Simulation summary

PBEsol predicts that diffusion of the Ni vacancy along the Σ7 (321)[-111] symmetric tilt grain boundary in CsCl-type NiAl (remark: not checked against measurements) has a defect segregation energy with respect to bulk NiAl (negative = bound) of -0.05 eV.
r2SCAN predicts that N_O in amorphous In-Ga oxide (In:Ga = 3:1) (at an O site originally bonded to Ga at 1.95 Å, In at 2.14 Å, In at 2.26 Å, In at 2.45 Å, Fermi level at the conduction band minimum, against ½N2 and ½O2) (remark: a learned potential made the glass; not checked against measurements, and a related check on crystals missed; a single hole may be bound too weakly; one site in one model) has a formation energy in charge state 0 of 4.98 eV.
r2SCAN predicts that an O atom (bonded to 1 In, 1 Ga and 2 Zn; 2.87 Å from the defect) at an O vacancy (charge 0; the missing O was bonded to 1 In, 1 Ga and 1 Zn; nearest metals In at 1.1 Å, Zn at 1.8 Å, Ga at 2.9 Å, Zn at 3.1 Å and Zn at 3.3 Å) in amorphous In-Ga-Zn oxide (In:Ga:Zn = 1:1:4) (remark: such values missed their lab check; a learned potential made the glass) has a C_Q (e²qQ/h) of ¹⁷O of 3.41 MHz and a ηQ of 0.62.
r²SCAN+rVV10 gives the reaction [C2H3O2]* + HfCp2Cl2 → Cl* + [C2H3O2]Hf(C5H5)2Cl* (HfCp2Cl2 = dichlorobis(cyclopentadienyl)hafnium) at a full inhibitor layer of acetic acid (bound by AcOH + OH* → C2H3O2* + H2O; 6.7 per nm²) on amorphous HfO2 with 6.7 OH per nm² (1.19 nm² cell) (remark: not checked against measurements; a higher saddle may lie on the way; an unconfirmed saddle; one patch of a glass that a learned potential made) a saddle-point energy relative to the isolated reactants of 0.45 eV and an activation barrier relative to the adsorbed state of 1.38 eV.
HSE06-D3(BJ)//r²SCAN+rVV10 gives the reaction O-H* + Ru(tmm)(CO)3 → O-Ru(CO)3(tmm·H)* (Ru(tmm)(CO)3 = tricarbonyl(trimethylenemethane)ruthenium) at a full inhibitor layer of acetic acid (bound by AcOH + OH* → C2H3O2* + H2O; 3.4 per nm²) on OH-terminated amorphous SiO2 (4.1 OH nm⁻²) (1.45 nm² cell) (remark: not checked against measurements; an unconfirmed saddle; one patch of a glass that a learned potential made; the slab has a lower form) a saddle-point energy relative to the isolated reactants of 1.39 eV, an activation barrier relative to the adsorbed state of 2.03 eV and an increase in TS energy caused by the inhibitor, relative to the uninhibited surface, each at its best site of 1.27 eV.
r²SCAN+rVV10 gives the band of the bend of OH bonded to Hf and Zr (the highest in wavenumber of 3 such; one mode per cell) at the reacting site after the step O-H* + HfCl4 → O-HfCl3* + HCl on hydroxylated m-ZrO2(-111) (4.5 μ-OH per nm²) (1.3 nm² cell) (remark: not checked against measurements; the product may have lower forms) an IR intensity per cell with the field normal to the surface of 55 km/mol.
r²SCAN+rVV10 on rescaled PBEsol geometries predicts that the densely packed step exposing a triangular microfacet (step B) on the (111) facet of NiSi2 (fluorite structure, unreconstructed, terrace ending in a whole Si-Ni-Si layer, one layer high, from the vicinal (110) surface with terraces 4.4 Å wide, lowest-energy edge termination in PBEsol at midway chemical potentials, whose least coordinated atom is Ni with 6 neighbours, stoichiometric) (remark: this method missed its lab check) has an energy to form one repeat length of step edge of 410 meV and a step line energy of 107.8 meV/Å.
harmonic transition-state theory on r²SCAN+rVV10//rev-vdW-DF2 predicts that CH2CCHCCH(ads) → CH2CCHC(ads) + CH(ads) on Al-terminated theta-CuAl2(001) (remark: the same calculation in rev-vdW-DF2 missed its lab check on barriers) has a log10(kf/s⁻¹) at 200 °C of 3.8, a log10(kf/s⁻¹) at 300 °C of 5.4, a log10(kf/s⁻¹) at 400 °C of 6.6 and a base-10 logarithm of the reactive sticking coefficient at 300 °C of 0.0.
LAK on r²SCAN geometries gives an O atom (bonded to 1 Ga and 2 Zn; 2.81 Å from the defect) at interstitial H (charge -1; as H on metal; nearest metals Zn at 1.7 Å, In at 1.9 Å, Zn at 3.2 Å, Ga at 3.3 Å and Ga at 3.3 Å) in amorphous InGaZnO_x (In/Ga/Zn molar ratio 1/1/2) (remark: such values missed their lab check; a learned potential made the glass; usually not the lowest form at this charge) a C_Q (e²qQ/h) of ¹⁷O of 3.64 MHz.
ωB97X-D3(BJ) gives gaseous MoF5Cl⁺ (doublet, cation of: chloropentafluoromolybdenum) a largest ∠F–Mo–F of 163 °.
DD-r²SCAN gives Hg substituting for Si in beta-Si3N4 (in its lowest form at each charge) (remark: not checked against measurements) a double acceptor level (−/2−) above Ev of 2.11 eV, a pressure coefficient of the energy separation from the VBM up to the (-1/-2) level of 12 meV/GPa and a pressure coefficient of the (-1/-2) transition level relative to the conduction band, as depth below the CBM of 2 meV/GPa.
ωB97X-D3(BJ) gives gaseous SiMeF3⁺ (doublet, cation of: trifluoro(methyl)silane) an E_ZPE of 1.174 eV, a lowest normal-mode frequency (harmonic) of 110 cm-1 and an ω_max (harmonic) of 3207 cm-1.
rev-vdW-DF2 predicts that the reaction CHC(O)CF(O)O* → CHCO* + OCFO* on Cu(111) (remark: not checked against measurements) has a ΔE of reaction with adsorbates at infinite separation of -1.49 eV.
transition-state theory on CCSD(T)//PBE0-D3(BJ) predicts that the gas-phase reaction Ru(EtCp)(dmpd) + H2 → Ru(EtCp)H + Hdmpd (dmpd: 2,4-dimethylpentadienyl) (remark: not checked against measurements; the saddle lies below the separated products; oxidative addition wasn't searched) has a common logarithm of the pseudo-unimolecular rate constant in s⁻¹ at 200 °C with the co-reactant at 100 Pa of -19.7, a common logarithm of the pseudo-unimolecular rate constant in s⁻¹ at 300 °C with the co-reactant at 100 Pa of -14.3 and a common logarithm of the pseudo-unimolecular rate constant in s⁻¹ at 400 °C with the co-reactant at 100 Pa of -11.6.
HSE06-D3(BJ)//r²SCAN+rVV10 with a ωB97M-V cluster correction gives the etch step (*Si)2SiF2 → the surface without it + SiF2(g) (SiF2 leaving; once the site has reacted with 1 F2) on Si(100)-(2×1), with one F on each dimer atom (1.18 nm² cell) (remark: not checked against measurements) a reaction energy with the adsorbed products as the final state of 2.57 eV.
r²SCAN+rVV10 predicts that the reaction Si2H6(g) → SiH3* + SiH3* (dissociative adsorption) at the two atoms of one dimer (bare Si and bare Si) on otherwise H-covered Si0.5Ge0.5(001)-2×1, strained to the lattice of Si (−2.0%) (2.36 nm² cell) (remark: one random arrangement of the alloy) has a zero-point energy correction to the activation energy from the adsorbed state of -0.04 eV, a zero-point energy correction to the transition-state energy relative to the separated reactants of -0.01 eV, a ZPE(adsorbed state before reaction) − ZPE(separated reactants) of 0.03 eV and a ΔE_ZPE of the product state, referenced to the separated reactants of 0.04 eV.
RPBE//rev-vdW-DF2 gives SiF2CH3 on CsCl-structured RuSi(110), mixed Ru/Si termination (remark: the same calculation in rev-vdW-DF2 missed its lab check) a formation energy relative to CH4(g), SiH4(g), HF(g) and H2(g) of -2.37 eV.
LAK on r²SCAN geometries predicts that a Zn atom (bonded to 4 O; 3.67 Å from the defect) at an O vacancy (charge +2; the missing O was bonded to 3 In; nearest metals In at 2.3 Å, In at 2.4 Å, In at 3.0 Å, Ga at 3.5 Å and In at 3.6 Å) in low-density non-crystalline InGaZnO4 (mass density 5.53 g/cm³) (remark: such values missed their lab check; a learned potential made the glass; includes a lasting rearrangement of the glass) has a QCC C_Q for Zn-67 of -29.8 MHz.
HSE06 ΔSCF on r²SCAN geometries gives S substituting for C in 4H-SiC (4H polytype, charge +2, on the C site with 4 Si at 1.88 to 1.90 Å, atom: Si with 3 C at 1.83 to 1.84 Å and 1 S at 2.18 Å, 2.2 Å from the defect) (remark: such values missed their lab check; the frozen core may make Si's shifts 10 to 20% too large) a silicon 2p core-electron binding energy minus its value at the same site in the defect-free lattice of 1.43 eV and a Si 2p BE shift referenced to the mean over Si sites in the pristine host of 1.41 eV.
ωB97M-V//r²SCAN+rVV10 gives the ligand transfer O* + SiF4 → O-SiF3* + F*, which hands F to a top Mo atom (originally bonded to 6 O) on clean α-MoO3(010) (1.29 nm² cell) (remark: not checked against measurements; a lower path may exist; the slab may be too thin) an Ea from the adsorbed state of 1.39 eV, a ΔETS (relative to the separated reactants) of 1.10 eV, a barrier height for the reverse reaction of 0.39 eV and an Ea,overall (largest rise from any state to a later one) of 1.39 eV.
PBEsol gives Ta4 cluster adsorbed on monolayer WSe2 (lowest form found, unreacted with the surface) (remark: the same calculation in r2SCAN+rVV10 missed its lab check; rests on an intact structure that is metastable against reacting with the surface) an energy per atom to break the cluster up completely into isolated adatoms on the surface of 3.17 eV, a detachment energy of one atom to an isolated adatom of 4.63 eV and a splitting energy into 2-atom + 2-atom adsorbed clusters of 6.46 eV.
ωB97M-V/SMD//B3LYP-D4 with no outer waters predicts that the displacement of 2 H2O from aqueous [In(H2O)6]³⁺ by one C2H7NO to form [In(C2H7NO)(H2O)4]³⁺ (ligand, in any protonation state: ethanolamine) (remark: this method missed its lab check; the method's mean absolute error on like measurements is 8.1 log units) has a binding constant expressed as log10 K at 25 °C of 8.8 and a ΔrG⦵(25 °C) of -50.4 kJ mol⁻¹.
ωB97M-V//ωB97X-D3(BJ) predicts that the gas-phase dissociation AsH2Me⁺ → AsHMe + H⁺ (remark: not checked against measurements) has a 0 K dissociation energy of 7.55 eV.
r2SCAN predicts that an In atom (neighbours O at 2.03, 2.16, 2.28, 2.34 and 2.38 Å; H at 1.87 Å; nearest metal In at 3.17 Å; 1.87 Å from the defect) at interstitial H (charge -1; as H on metal; nearest metals In at 1.9 Å, In at 1.9 Å, Ga at 2.8 Å, Ga at 2.9 Å and In at 3.2 Å) in amorphous In-Ga-Zn oxide (In:Ga:Zn = 4:2:3) (remark: not checked against measurements; a learned potential made the glass; usually not the lowest form at this charge; without the cell's charged background, about 0.2 eV higher per unit of positive charge; with the core hole its sign may differ) has an initial-state In 1s core-level binding energy shift relative to the In average in the defect-free film of 0.28 eV and an In 1s binding energy shift without final-state effects, relative to the same atom in the absence of the defect of 0.00 eV.